DFT results

Compound	Symmetry	System	Functional	Remark	Result
HfSiC$_{2}$	P6$_{3}$mc	-	DFT (PBEsol)	doubtful	static permittivity 19.0
tetragonal SrTiO3	I4/mcm	-	MACE-MPA-0 (machine-learned potential)	-	energy relative to the P63/mmc structure -42.61 meV/atom
BaAl$_{2}$ZrO$_{6}$	R32	-	RPBE	doubtful: it includes the strain energy of another functional's geometry	energy of formation -2.85 eV/atom
Pb$_{3}$ZrTi$_{2}$O$_{9}$	P4mm	(001)-plane biaxial strain: +1%	DFT (PBE)	-	hole mass (harmonic mean over directions) 0.524 m_e
W$_{2}$AlN$_{3}$	Immm	under 12 GPa	PET-MAD-S 1.6 (machine-learned potential)	-	volume 9.1 Å³/atom
enargite (Cu$_{3}$AsS$_{4}$)	-	biaxially strained by +1.5% in the (001) plane, cell otherwise fixed	PET-OMat-S (machine-learned potential)	-	energy relative to the unstrained cell 4.589 meV/atom; mean in-plane stress, positive in tension 2.544 GPa
AuCoAs	P$\bar{6}$2m	under 5 GPa	DFT (PBEsol)	-	volume 14.5 Å³/atom
HfSnS$_{2}$Se$_{2}$	-	nanosheet, -1.6% in-plane biaxial strain	SevenNet-l3i5 (machine-learned potential)	-	energy relative to the unstrained cell 4.731 meV/atom; mean in-plane stress, positive in tension -1.212 N/m
La2YLuO6	Pm	+1.5% uniaxial strain along [100]	MACE-MPA-0 (machine-learned potential)	-	volume 15.0 Å³/atom
MnFeNi$_{6}$	P4/mmm	(110)-plane biaxial strain: +1.2%	DFT (PBE)	-	lattice constant a 3.566 Å; lattice constant c 7.196 Å; density 8.400 g/cm³; mean distance to the nearest neighbour 2.498 Å; shortest distance from Ni to its first shell of neighbours 2.498 Å; longest distance from Ni to its first shell of neighbours 2.555 Å
LuYAl₂O₆	No. 225	at p = 8 GPa	DFT (PBE)	-	calculated smallest direct gap 3.102 eV
SnSiO$_{4}$	F$\bar{4}$3m	-	DFT (PBEsol)	without LO-TO splitting	top optical phonon 1080 cm-1